DFT results

gaseous PtMe3(OH), name: hydroxotrimethylplatinum by ωB97M-V//ωB97X-D3(BJ) -> Pt 5d share of the extra electron's orbital in the fragmented anion 46 %, Pt 6s share of the extra electron's orbital in the fragmented anion 43 %, C 2p share of the extra electron's orbital in the fragmented anion 7 %, root-mean-square radius of the extra electron's orbital in the fragmented anion 1.6 Å